DFT results

formula  symmetry  case  method  remark  result
Ga3InSe3S  Pm  -  r²SCAN+D3(BJ)  -  enthalpy of formation -0.7 eV per atom
yttrium scandium indium nitride (Y2Sc3InN6)  Pmm2  point defect Vac_Sc^× (site 1 of 3), supercell of 24 atoms  r2SCAN  -  average outward displacement of the defect's nearest neighbors 0.141 Å; maximum host-atom displacement 0.144 Å
lanthanum indium germanide (La2InGe)  Amm2  (010) face, 9.2 Å thick  r2SCAN  -  work function 3.1 eV
hafnium telluride (HfTe3)  P21/m  point defect Sn_Hf, x_Sn = 12.5%  HSEsol  doubtful  N(E) within ~0.4 eV of E_F 0.316 states/eV per atom
indium chromium sulfide (InCrS3)  -  point defect Vac_S^× (next to 1 Cr and 2 In) in a sheet, relative to the pure elements, supercell of 20 atoms  r²SCAN+rVV10  -  defect formation energy 1.9 eV
cesium potassium cadmium phosphide (CsKCd2P2)  P-3m1  point defect Vac_P^×, supercell of 24 atoms  r2SCAN  -  average outward displacement of the defect's nearest neighbors -0.099 Å; maximum host-atom displacement 0.100 Å
LaH2I  R-3m  two-dimensional crystal, 2 monolayers  HSE06+D3  -  ionization energy 6.5 eV
LaPt2Ni3  P6/mmm  -  r2SCAN  -  magnetization M 0.3 μB per atom
Tl2Ga2S3Te  Pm  -  r2SCAN  -  lattice constant a 5.041 Å; cell parameter along the b axis 3.950 Å; unit cell dimension c 10.43 Å; mass per unit volume 6.177 g/cm3; average nearest-neighbor distance 2.498 Å; average distance from Te to its 6 nearest neighbors 3.190 Å
magnesium aluminum oxide (MgAl2O4)  Cmcm  point defect Sn_Mg, on 1 of 6 sublattice sites  r2SCAN  -  calculated largest gap near E_F 2.984 eV; calculated E_gap (HOMO-LUMO) 2.984 eV
Zr-Sn compound Zr2Sn  I4/mcm  point defect Vac_Zr^×, supercell of 24 atoms  r2SCAN  -  N(E) within ~0.4 eV of E_F 0.621 states/eV per atom
bridgmanite (MgSiO3)  Pnma  Te substituting for Mg, 1 in 8  r²SCAN+rVV10  -  energy of substitution 11.1 eV
Nb-Mo-Cr compound NbMoCr4  F-43m  point defect Re_Mo, on 1 of 4 sublattice sites  TPSS  doubtful: it includes the strain energy of another functional's geometry  energy of substitution -0.2 eV
Bi3Te2Se2  C2/m  -  HSE06  -  enthalpy of formation -0.2 eV per atom
sodium gold bromide (NaAuBr2)  R-3m  -  PBEsol  -  lattice constant a 4.505 Å; unit cell dimension c 22.86 Å; mass per unit volume 4.708 g/cm3; average nearest-neighbor distance 2.543 Å; average distance from Na to its 6 nearest neighbors 2.956 Å
PtNiZn3  C2/c  (001) surface, 8.6 Å film  LDA  doubtful: it includes the strain energy of another functional's geometry  specific surface energy 2.0 J m⁻²
Ag-Cu-Ni-Sn compound Ag2Cu3NiSn2  Pmm2  point defect Ni_Ag^×, supercell of 32 atoms  PBEsol  -  N(E) within ~0.4 eV of E_F 0.394 states/eV per atom
lithium magnesium chloride (Li2MgCl4)  Cmmm  point defect Sb_Mg, on 1 of 4 sublattice sites  r2SCAN  -  cell spin magnetic moment 0.998 Bohr magnetons; max. atomic spin moment m_s 0.382 Bohr magnetons
GdOCl  P4/nmm  (100) surface, 3.9 Å film  r2SCAN  -  magnetization M 2.3 μB per atom
Pd-Au-Zn compound PdAu2Zn2  R-3m  (0001) face, 9.5 Å thick  r2SCAN  doubtful  work function 4.5 eV
magnesium zinc telluride (Mg2ZnTe3)  Cc  (010) face, 20.1 Å thick  LDA  -  calculated direct band gap 1.877 eV
MnGeN2  Pna21  point defect Sb_Ge, on 1 of 8 sublattice sites  r2SCAN  -  cell spin magnetic moment 0.998 Bohr magnetons; max. atomic spin moment m_s 4.079 Bohr magnetons
Ag2CuSnTe4  I-42m  (100) surface, 15.3 Å film  LDA  -  work function 4.9 eV
trigonal LiKSO4  -  -  r²SCAN+D4  -  calculated largest gap near E_F 6.159 eV; calculated E_gap (HOMO-LUMO) 6.159 eV
Pb4SnS3Se2  Cm  -  r²SCAN+rVV10  doubtful: it includes the strain energy of another functional's geometry  enthalpy of formation -0.7 eV per atom
manganese cobalt germanide (Mn2Co3Ge)  Cmmm  -  r2SCAN  -  mass per unit volume 8.541 g/cm3; average nearest-neighbor distance 2.442 Å; lattice constant a 4.031 Å; cell parameter along the b axis 12.20 Å; unit cell dimension c 5.680 Å; average distance from Ge to its 8 nearest neighbors 2.456 Å
Fe5Co3Pd2  C2/m  -  MACE-MPA-0 (machine-learned potential)  -  bulk modulus B_0 169 GPa
SrLaTi2O6  Pmn21  neutral Sr-on-La antisite, 40-atom cell, from the pure elements  r²SCAN+SOC  doubtful: it includes the strain energy of another functional's geometry  defect formation energy 0.2 eV
copper silicide (Cu3Si)  P63/mmc  (0001) face, 10.2 Å thick  HSE06  -  calculated band-gap energy 0.0 eV
pyrite-type GeN2  -  point defect Ta_Ge, on 1 of 8 sublattice sites  DD-PBE0  -  calculated largest gap near E_F 0.904 eV; cell spin magnetic moment 1 Bohr magnetons; max. atomic spin moment m_s 0.466 Bohr magnetons
Mg-La-Pd compound Mg10LaPd2  Fmmm  point defect Ca_La, on 1 of 4 sublattice sites  r2SCAN  -  energy of substitution 0.4 eV
AlTi4GeC2  P-6m2  point defect Vac_Ge^×, relative to the pure elements, supercell of 32 atoms  r2SCAN  -  defect formation energy 2.2 eV